Computed values

fluorosilicate glass (SiOF) with 7% F (modelled as Si36F8O68), reaction Si-F + NH3 → Si-NH2 + HF of one molecule with one Si-F bond, at the bond with the lowest transition state found
functional: r2SCAN+rVV10
remark: barely checked against measurements; the glass is a bond-switching model; probably about 0.2 eV too low, to judge by coupled cluster on molecules
Ea (from the molecule's lowest state next to the bond): 0.68 eV

AlCl3 adsorbed on α-cristobalite SiO2(101) with 4.9 Cl per nm², coverage 0.61 per nm², intact
functional: r2SCAN+rVV10
adsorbate net charge from Bader analysis: 0.00 e
change in vacuum level on adsorption: 0.51 eV

otherwise H-terminated Si(001)-2×1, band of the symmetric Si-H stretch of SiH3 bonded to Si (one mode per cell) at the reacting site after the step Si2H6(g) → Si2H5* + H* (at the two atoms of one dimer (bare Si and bare Si)), in-plane cell area of 2.4 nm²
functional: r2SCAN+rVV10
remark: the product may have lower forms
band position (harmonic approximation): 2198 cm-1
anharmonic frequency (Morse estimate): 2121 cm-1
harmonic frequency with H replaced by D: 1565 cm-1

the gas-phase dissociation Ru(EtCp)Me(CO)2 → Ru(EtCp)Me(CO) + CO
functional: ωB97M-V//ωB97X-D3(BJ)
remark: not checked against measurements
BDE(0 K): 1.93 eV